crystal, symmetry, system, method, remark, result
gaseous RhH(CO)2, -, name: dicarbonylhydridorhodium, binary-encounter-Bethe (BEB) theory on Hartree-Fock orbitals with an ωB97M-V threshold, not checked against measurements; Hartree-Fock's electronic state may differ from DFT's, peak electron-impact TICS 11.3 Å²; electron energy E_max at peak ionization cross section 88 eV
Li + F system (two neutral atoms in free space), -, for the lowest-energy unrestricted determinant found, scalar-relativistic r²SCAN, -, total spin squared ⟨S²⟩ at an interatomic distance of 0.05 Å 0.00; total spin squared ⟨S²⟩ at an interatomic distance of 0.07 Å 0.08; total spin squared ⟨S²⟩ at an interatomic distance of 0.1 Å 0.34; total spin squared ⟨S²⟩ at an interatomic distance of 0.125 Å 0.40; total spin squared ⟨S²⟩ at an interatomic distance of 0.15 Å 0.28; total spin squared ⟨S²⟩ at an interatomic distance of 0.2 Å 0.00
α-cristobalite SiO2(101) with 4.9 single silanols per nm², -, "reaction O-SiH3* + NH2 → O-SiH2* + NH3 (hydrogen abstraction by a radical; following O-H* + SiH3(NiPr2) → O-SiH3* + HNiPr2; the grafted Si is bonded to one O of the surface), 1.63 nm² cell", transition-state theory on HSE06-D3(BJ)//r²SCAN+rVV10, not checked against measurements; depends by tenths of an eV on whether the radical is hydrogen-bonded; depends on whether the radical takes a hydrogen bond, decadic logarithm of the rate of passage over the barrier (s⁻¹ per empty site) starting from gas at 1 Torr and 100 °C 4.5; decadic logarithm of the rate of passage over the barrier (s⁻¹ per empty site) starting from gas at 1 Torr and 200 °C 3.9; decadic logarithm of the rate of passage over the barrier (s⁻¹ per empty site) starting from gas at 1 Torr and 300 °C 3.6; decadic logarithm of the rate of passage over the barrier (s⁻¹ per empty site) starting from gas at 1 Torr and 400 °C 3.4; log10(k/s⁻¹) from the adsorbed state at 100 °C 8.6; log10(k/s⁻¹) from the adsorbed state at 200 °C 9.1
cubic carbon (C), "Fd-3m, No. 227", "under uniaxial tension along [211], all other stress components relaxed", RPBE, the same calculation in r2SCAN missed its lab check, "theoretical tensile strength, taken at the first true-stress peak 85.6 GPa"
the gas-phase reaction Ge2H6 → GeH(GeH3) + H2, -, -, PBE0-D3(BJ), not checked against measurements, "reaction enthalpy change, ΔH_rxn (298 K) 165.3 kJ mol⁻¹; ΔS(298 K, 1 bar) for the reaction 142 J/(mol K)"
pristine p(2×2)-reconstructed Si(100) with buckled dimers, -, "C atom (bonded to 2 H and 2 C; 2.9 Å above the adsorbate-free surface's top heavy atom) of intact adsorbed BuSH, coverage = 0.85/nm2", PBEsol ΔSCF on r²SCAN+rVV10 geometries, not checked against measurements, "core-level C 1s binding-energy shift (relative to C bonded to 2 H and 2 C in gaseous BuSH, 1.52 and 1.53 Å from its heavy neighbours) -0.63 eV"
wurtzite-structure GaN with 50% of its cation sites occupied by Sc, -, "biaxially strained (+3%) (0001) film, single Ga24Sc24N48 SQS, coherent polarization reversal through the layered hexagonal phase", DFT (LDA), -, half the switched polarization along c 66.1 μC/cm2
"AlN (wurtzite), Sr content 12.5% and Ti content 12.5% of cation sites", -, "stress-free, Al36Sr6Ti6N48 SQS supercell, one configuration", hybrid DFT (HSE06), not checked against measurements, lattice parameter a 3.239 angstrom; lattice parameter c 5.117 angstrom
amorphous Al2O3 layer between (110)-oriented tungsten electrodes with an additional 6.2 oxygen atoms per square nanometre, -, W atom (bonded to 2 O at 2.15 to 2.18 Å and 9 W at 2.63 to 3.14 Å; in the electrode's outer plane) in a stack, LAK ΔSCF on r²SCAN geometries, "atoms' shifts narrowly missed their lab check; one small model of the interface; the stack has a lower, rebuilt form", "XPS binding energy of W 4f7/2 with respect to the Fermi level, calibrated to a single experimental line 31.29 eV; W 4f core-level shift relative to the mean binding energy inside the electrode 0.10 eV"
2-atom rhodium cluster supported on β-Si3N4(10-10) bearing 4.5 NH2 and 4.5 NH per square nanometre, -, "lowest-lying isomer found, unreacted with the support", rev-vdW-DF2, the same calculation in r2SCAN+rVV10 missed its lab check; an atom lies within the surface; may include a change of the surface itself, island binding energy per atom with respect to well-separated adatoms (> 0 if bound) 0.56 eV; E_detach (one atom to an isolated adatom) 1.11 eV
the gas-phase dissociative ionization e⁻ + Mg(OMe) → Mg⁺ + OCH3 + 2 e⁻, -, -, CCSD(T)//ωB97X-D3(BJ), not checked against measurements, thermochemical threshold at 0 K 10.18 eV
layered hexagonal (held flat) GaN with Mg on 4.17% of the cation sites and Nb on 2.08% of the cation sites, -, "stress-free, one quasi-random Ga45Mg2NbN48 cell", DFT (r2SCAN), not checked against measurements, lattice parameter a 3.317 angstrom; lattice parameter c 4.730 angstrom
dissociation of adsorbed P2 into 2 P adatoms on the Si-terminated TaSi2(10-12) surface, -, -, rev-vdW-DF2, -, "breaking P–P bond length in the transition state 2.71 angstrom; ν_imag of the transition state (magnitude, slab frozen) 74 cm-1; net Bader charge of the adsorbate at the transition state -1.67 e; ZPVE correction to the forward barrier height -0.02 eV"
surface reaction H2O(ads) + O(ads) → 2 OH(ads) on Al/Ni-terminated NiAl(110), -, -, harmonic transition-state theory on rev-vdW-DF2, this method missed its lab check on barriers, "common logarithm of the rate constant of the forward reaction in s⁻¹ per site, at 200 °C and unit coverages 10.6; common logarithm of the rate constant of the forward reaction in s⁻¹ per site, at 300 °C and unit coverages 10.9; common logarithm of the rate constant of the forward reaction in s⁻¹ per site, at 400 °C and unit coverages 11.1; log10(k_rev/s⁻¹) at 300 °C, per site at unit coverages 9.6"
substitutional I at the Al site 5.5 Å below the Al-terminated γ-TiAl(110) surface, -, indexing convention: 4 atoms per unit cell, rev-vdW-DF2, -, height of the iodine atom over the uppermost atoms of the pristine surface -5.47 angstrom; shift of I from its lattice site 0.07 angstrom; shortest I–Ti distance 2.86 angstrom; shortest I–Al distance 2.88 angstrom; QTAIM charge of I -1.25 e; max. host atom displacement 0.23 angstrom
amorphous InGaZnO4 of low density (5.24 g/cm³), -, "Zn atom (neighbours O at 1.92, 2.01 and 2.10 Å; H at 1.74 Å; nearest metal Zn at 2.91 Å; 1.74 Å from the defect) at an O vacancy holding one H (charge 0; as H on metal; the missing O was bonded to 2 In and 2 Zn; nearest metals In at 1.8 Å, In at 2.2 Å, Zn at 2.3 Å, Zn at 2.5 Å and Ga at 4.0 Å)", HSE06 on r²SCAN geometries, a learned potential made the glass; this form is never the stable one in HSE06, s-channel spin population in the atom's projector augmented-wave sphere 0.009 electrons; p-orbital spin population in the atom's PAW sphere 0.013 electrons; d spin density integrated over the atom's PAW sphere 0.005 electrons